{"formula": "RbVN2", "sg": "#227", "xc": "r2SCAN", "Poisson's ratio (Hill average)": 0.337, "longitudinal speed of sound in a polycrystal [km/s]": 6.624, "transverse speed of sound in a polycrystal [km/s]": 3.289, "elastic Debye temperature [K]": 422.7}
{"formula": "BaSrScHfO6", "sg": "#216", "xc": "PBEsol", "Poisson's ratio (Hill average)": 0.269, "longitudinal speed of sound in a polycrystal [km/s]": 6.227, "transverse speed of sound in a polycrystal [km/s]": 3.503, "elastic Debye temperature [K]": 480.9}
{"formula": "CaMnAl6", "sg": "#123", "xc": "LDA", "Poisson's ratio (Hill average)": 0.290, "longitudinal speed of sound in a polycrystal [km/s]": 6.548, "transverse speed of sound in a polycrystal [km/s]": 3.562, "elastic Debye temperature [K]": 450.3}
{"formula": "RhIn2", "sg": "#225", "xc": "PBEsol", "Poisson's ratio (Hill average)": 0.367, "longitudinal speed of sound in a polycrystal [km/s]": 4.116, "transverse speed of sound in a polycrystal [km/s]": 1.884, "elastic Debye temperature [K]": 230.2}
{"formula": "B1 indium mononitride", "xc": "r2SCAN", "Poisson's ratio (Hill average)": 0.253, "longitudinal speed of sound in a polycrystal [km/s]": 6.266, "transverse speed of sound in a polycrystal [km/s]": 3.601, "elastic Debye temperature [K]": 511.6, "experimental value": "InN (P63mc): Debye temperature = 660 K (calorimetric, fit over narrow temperature range, heat capacity Debye fit)"}
{"formula": "cubic perovskite BaSiO3", "sg": "Pm-3m", "xc": "GAM", "Poisson's ratio (Hill average)": 0.235, "longitudinal speed of sound in a polycrystal [km/s]": 6.951, "transverse speed of sound in a polycrystal [km/s]": 4.090, "elastic Debye temperature [K]": 600.1}
{"formula": "Rh7Si", "sg": "#225", "xc": "PBEsol", "Poisson's ratio (Hill average)": 0.273, "longitudinal speed of sound in a polycrystal [km/s]": 6.487, "transverse speed of sound in a polycrystal [km/s]": 3.627, "elastic Debye temperature [K]": 507.3}
{"formula": "cubic perovskite BaMoO3", "xc": "r2SCAN", "Poisson's ratio (Hill average)": 0.277, "longitudinal speed of sound in a polycrystal [km/s]": 6.822, "transverse speed of sound in a polycrystal [km/s]": 3.788, "elastic Debye temperature [K]": 531.8}
{"formula": "antifluorite dipotassium monoxide", "sg": "#225", "xc": "AM05", "Poisson's ratio (Hill average)": 0.301, "longitudinal speed of sound in a polycrystal [km/s]": 4.394, "transverse speed of sound in a polycrystal [km/s]": 2.345, "elastic Debye temperature [K]": 278.8}
{"formula": "Rb2TaBr6", "sg": "#225", "case": "at the lattice parameters of Cs2TaBr6", "xc": "r2SCAN", "Poisson's ratio (Hill average)": 0.245, "longitudinal speed of sound in a polycrystal [km/s]": 1.845, "transverse speed of sound in a polycrystal [km/s]": 1.072, "elastic Debye temperature [K]": 107.8}
{"formula": "K2TaBr6", "sg": "#225", "xc": "WC", "Poisson's ratio (Hill average)": 0.283, "longitudinal speed of sound in a polycrystal [km/s]": 2.484, "transverse speed of sound in a polycrystal [km/s]": 1.366, "elastic Debye temperature [K]": 145.3}
{"formula": "VCo2", "sg": "#227", "xc": "PBEsol", "Poisson's ratio (Hill average)": 0.288, "longitudinal speed of sound in a polycrystal [km/s]": 7.160, "transverse speed of sound in a polycrystal [km/s]": 3.908, "elastic Debye temperature [K]": 583.1}